Calculated properties

[HSE] 4H-SiC, Pt(Si) center, 4H polytype, charge -2, spin 1, on the hexagonal site of Si, about C3v symmetry, nucleus: Pt with 4 C at 2.09 to 2.13 Å, part of the defect and with the most spin (remark: the ground state is unsure): net spin on the atom (in its Voronoi cell) = 0.770 electrons, net s spin on the atom (in its PAW sphere) = 0.001 electrons, net p spin on the atom (in its PAW sphere) = 0.050 electrons, net d spin on the atom (in its PAW sphere) = 0.513 electrons
[r2SCAN+rVV10] polar orthorhombic (Pca21) HfO2 with Mg on 3.12% of the cation sites and Mo on 3.12% of the cation sites, stress-free cell, one SQS of composition Hf30MgMoO64, uniform +P to -P reversal, polar ↔ spacer layers (remark: this method missed its lab check; another path to the same state is lower; real films switch at far lower fields): intrinsic coercive field from the path's steepest slope (forward) = 13.0 MV/cm, intrinsic coercive field from the path's steepest slope (backward) = 13.1 MV/cm
[HSE06 on r2SCAN geometries] amorphous In-Ga-O with In:Ga = 1:5, In atom (bonded to 5 O; 3.52 Å from the defect) at interstitial H (charge -1; as H on metal; nearest metals Ga at 1.5 Å, Ga at 2.7 Å, Ga at 2.9 Å, In at 3.2 Å and Ga at 3.3 Å) (remark: such values missed their lab check, which had only other elements; a learned potential made the glass; usually not the lowest form at this charge; includes a lasting rearrangement of the glass): quadrupole coupling C_Q of ¹¹⁵In = -251 MHz
[HSE] H interstitial near where SiO2 meets the (1-100) face of GaN, 5.3 Å into GaN from interface 1, charge +1 configuration bonded to 1 N, charge -1 configuration bonded to 3 Ga (remark: one site in one model; a metastable level; this method missed its lab check; includes rebonding): vertical level above valence band of GaN (charge 0 to -1) = 2.99 eV, relaxation energy after the vertical transition (charge 0 to -1) = 1.07 eV, vertical level above valence band of GaN (charge -1 to 0) = 1.06 eV, relaxation energy after the vertical transition (charge -1 to 0) = 0.86 eV, mass-weighted displacement ΔQ between the charge states (0/-1) = 2.1 amu^½ Å
[transition-state theory on ωB97M-V//r2SCAN+rVV10] LaF3(0001), ligand transfer F* + TaCl5 → Cl* + TaFCl4, which hands Cl to a top La atom (originally bonded to 9 F), 1.33 nm² surface cell (remark: r2SCAN+rVV10 missed its lab check on barriers; a higher saddle may lie on the way; a lower path may exist; other bonds change too; the products lie above the transition state; the saddle may be that of another motion): log10 of the rate constant of crossing the barrier in s⁻¹ (from the adsorbed state, 150 °C) = 4.0, log10 of the rate constant of crossing the barrier in s⁻¹ (from the adsorbed state, 250 °C) = 5.7, log10 of the rate constant of crossing the barrier in s⁻¹ (from the adsorbed state, 350 °C) = 6.8
[r2SCAN+rVV10] β-Si3N4(0001) with 6.0 F and 6.0 NH per nm², band of the N-H stretch of weakly hydrogen-bonded NH bonded to two Si (9 modes per cell), cell area 1.5 nm² (remark: not checked against measurements): infrared intensity (per cell, field normal to the surface) = 150 km/mol
[r²SCAN] amorphous In-Ga-Zn oxide (In:Ga:Zn = 1:4:1), O atom (bonded to 3 Ga; 3.21 Å from the defect) at an O vacancy (charge 0; the missing O was bonded to 1 In, 2 Ga and 1 Zn; nearest metals Ga at 1.5 Å, Zn at 1.7 Å, Ga at 2.3 Å, In at 2.3 Å and Ga at 3.5 Å) (remark: such values missed their lab check; a learned potential made the glass): quadrupole coupling C_Q of ¹⁷O = 6.20 MHz, field-gradient asymmetry η = 0.15
[HSE] zinc-blende Si0.5Ge0.5, Tc(Si) center, an ordered alloy, charge 0, spin 1/2, about D2d symmetry, nucleus: Ge with 3 Si at 2.40 to 2.41 Å and 1 Tc at 2.42 Å, 2.42 Å from the atom with the most spin, mean of 4 alike (remark: the isotropic part lacks core polarization): isotropic ⁷³Ge hyperfine coupling a = 19.1 MHz, axial ⁷³Ge hyperfine coupling b (A∥ = a + 2b) = 1.62 MHz
[optB88-vdW//rev-vdW-DF2] reaction MoHCp(CO)3* → MoH(cyclo[CCHCHCHCH])(CO)3* + H* on Mo(110) precovered with 11.4 O per nm², surface cell area 1.75 nm² (remark: the same calculation in rev-vdW-DF2 missed its lab check on clean surfaces' barriers; the layer has a lower arrangement that the search missed; the barrier may be far too high, as the path may not begin at the reactant's lowest pose): energy of the transition state relative to the gas-phase reactant = -0.40 eV
[LAK on r2SCAN geometries] amorphous 1:2:1 indium-gallium-zinc oxide, O atom (bonded to 1 In, 1 Ga and 1 Zn; 3.04 Å from the defect) at an O vacancy holding one H (charge +1; as H on metal; the missing O was bonded to 1 In and 2 Ga; nearest metals Ga at 1.9 Å, In at 2.1 Å, Ga at 2.4 Å, Zn at 2.8 Å and In at 3.6 Å) (remark: such values missed their lab check; a learned potential made the glass): quadrupole coupling C_Q of ¹⁷O = 5.67 MHz
[ωB97M-V/SMD//B3LYP-D4] the aqueous oxidation of the Si-Si bond of SiF3-SiF3 (a cluster model of silicon) by HO2⁻, 3 further explicit waters, etchant at 1 mol/L, an alternative to the lowest path found, multistep oxidation (remark: this method missed its lab check): Gibbs energy barrier at 25 °C (largest rise from the reactants or any minimum reached first) = 32.6 kJ/mol
[PBE0-D3(BJ) on a saddle from the learned potential OrbMol-v2] gas-phase ligand exchange TaCp(CO)4 + Al(CH3)3 → Ta(CH3)(CO)4 + Al(CH3)2Cp (remark: not checked against measurements; DFT didn't confirm this saddle): transition-state electronic energy relative to the separated reactants (singlet path) = 256.7 kJ/mol